Simulation summary

compound	symmetry	theory	volume [Å3/atom]
Ba4Cu3AuAs4	No. 44	MACE-MPA-0 (machine-learned potential)	26.3